Calculated properties

With r2SCAN+rVV10, we obtain for ClF₃ on a (2×1)-O overlayer at threefold hollows on W(110), θ_O = 1/2 ML (coverage 0.88 per nm², reacted: split into Cl (on W) and 3 × F (on W), 3 Cl-F bonds opened) (remark: not checked against measurements) a reactive chemisorption energy, gas-phase reference (negative = exothermic) of -12.23 eV.